Simulation summary

antimony telluride, Te primary knock-on atom (PKA), tetradymite, 3 × Sb coordination, 140-atom box at 0 K, r2SCAN+rVV10 equilibrium lattice, recoil about 3° off [0001] and 53° off a bond, impact parameter 2.3 Å to the Te atom 3.8 Å downstream, one 11.9 eV trajectory / PBEsol on r²SCAN geometries (remark: not checked against measurements) / stored defect energy after relaxation: 0.99 eV